compound & case & method & remark & result \\
\hline
V_Se–O_Se vacancy–substitution complex, coplanar, in isolated monolayer 2H-MoSe$_{2}$ & - & r2SCAN+rVV10 & a lower bound, as the guest's own compounds aren't counted; not checked against measurements & formation energy when neutral (Mo-rich, with O from O2 gas) -0.77 eV; formation energy when neutral (Se-rich, with O from O2 gas) 1.28 eV \\
amorphous WO3 with 4.1 OH per nm² (a model of tungsten's native oxide) & reaction O-H* + Hf(MeCp)2Me2 → O-Hf(MeCp)2Me* + CH4 (Hf(MeCp)2Me2 = dimethylbis(methylcyclopentadienyl)hafnium), 1.46 nm² cell & optB88-vdW//r2SCAN+rVV10 & not checked against measurements; one patch of a glass that a learned potential made & reaction energy (from the separated reactants to the adsorbed products) -3.11 eV; reaction energy (from the separated reactants to the separated products) -2.88 eV; desorption energy of the gaseous product 0.23 eV \\
a-SiO$_{2}$ with a surface OH coverage of 4.1 per nm² & MoCl5 adsorbed on a full inhibitor layer of acetic acid (bound by AcOH + OH* → C2H3O2* + H2O; 3.4 per nm²), 1.45 nm² surface unit cell & rev-vdW-DF2//r2SCAN+rVV10 & not checked against measurements; one patch of a glass that a learned potential made; the slab has a lower form & molecular adsorption energy (negative if bound) -0.99 eV \\
molecule of O$_{2}$ occupying an interstice in an amorphous oxide of In and Zn in the atomic ratio 1:3 & charge -1, as a superoxide ion, with O bonded to Zn at 2.05 Å, Zn at 2.40 Å, and O bonded to Zn at 2.27 Å, In at 2.50 Å, In at 2.55 Å & r2SCAN meta-GGA & a learned potential made the glass & O-O bond length 1.333 Å; highest harmonic wavenumber of the defect's atoms, with the host held 1108 cm-1; mean Bader charge of that O -0.43 e \\